Computed values

According to PBEsol, Ca₄HgPb₂ (R3̄m) has a modulus of rigidity (Hill average) of 23.49 GPa, a VRH-averaged elastic modulus E of 57.45 GPa, a C11 of 67.28 GPa, a C12 of 19.32 GPa, a C13 of 17.85 GPa and a C33 of 66.30 GPa.